DFT results

Within optB86b-vdW, the (112̄0) surface of ordered CdS₀.₅Se₀.₅ (R3̄m) (8.0-Å-thick slab) is found to have an ionization energy of 5.34 eV.

Within GGA-PBEsol, Hf2Ti2C3N (R3m) is found to have a formation energy of -1.21 eV per atom.

Within MACE-MPA-0 (machine-learned potential), RuNbO4 (F222) is found to have a volume of 12.6 Å³ per atom.

A Mn_Sc center (site 2 of 2) in scandium aluminate (R3) (substitution level 1/8) was studied in GGA-PBEsol, where its lattice constant a equals 5.135 Å, its lattice constant c equals 13.53 Å, its mean distance from the doped site to its 6 nearest neighbours equals 2.051 Å and its change in volume per atom equals -0.482 %.

A N_O center (site 1 of 3) in ordered Mg₀.₄Zn₀.₆O (C2/m) (substitution level 1/15) was studied in GGA-PBE, where its lattice constant a equals 9.669 Å, its lattice constant b equals 4.277 Å, its lattice constant c equals 6.854 Å, its mean distance from the doped site to its 6 nearest neighbours equals 2.123 Å and its change in volume per atom equals 0.172 %.

Within SevenNet-l3i5 (machine-learned potential), the (112̄0) surface of ordered Mg₀.₅Zn₀.₅Se (P3m1) (6.1-Å-thick slab) is found to have a surface energy of 0.39 J/m².

A sheet of Bi2Te2Se (R-3m) (3 layers) was studied in r2SCAN+D3(BJ), where its electron affinity equals 4.56 eV.

Within GGA-PBE, the (110) surface of MgHf2N3I (P4/mmm) (4.5 Å film) is found to have a calculated smallest direct gap of 1.290 eV.

A V_Si[0] center (site 3 of 4) in ordered Sn₀.₁Si₀.₄Ge₀.₅ (Cm) (supercell size: 30 atoms) was studied in GFN1-xTB (tight binding), where its density of states within about 0.4 eV of the Fermi level equals 0.352 states/eV per atom.

Within B3LYP, Ga₃AlAs₂PSb (Pm) (remark: doubtful: it includes the strain energy of another functional's geometry) is found to have an energy of mixing from Ga3AlAs3Sb and Ga3AlP3Sb in the R3m structure of 0.980 meV/atom.

Ta3HfTi4Si8 (Pmm2) was studied in PET-OMat-S (machine-learned potential), where its formation energy equals -0.41 eV per atom.

The (010) surface of TiTa (Cmmm) (9.2-Å-thick slab) was studied in RPBE, where its density of states within about 0.2 eV of the Fermi level equals 1.777 states/eV per atom.

dhcp cobalt was studied in GGA-PBE, where its density of states within about 0.2 eV of the Fermi level equals 0.934 states/eV per atom, its mean Fermi velocity equals 3.199 10⁵ m/s, its spin polarisation near the Fermi level equals -67.41 % and its largest spin moment on one atom equals 1.645 μB. When Co (phase not stated) is measured, the ordered moment is 1.71 μB (for Co, spin moment, 3d plus 4s, neutron diffraction).

Within r2SCAN meta-GGA, the (001) surface of rock-salt vanadium carbide (Fm3̄m) (22.6-Å-thick slab) is found to have a surface energy of 1.33 J/m². When VC (Fm-3m) is measured, the mean surface energy is 1.35 J/m².

Within r2SCAN+D3(BJ), a V_Te[0] center (6-fold site) in a sheet of ordered Sb₂S₁.₅Te₁.₅ (supercell size: 20 atoms) is found to have an ionization energy of 5.73 eV.

The (100) surface of TiMo (Cmmm) (9.5-Å-thick slab) was studied in LDA (VWN), where its calculated band gap equals 0.00 eV.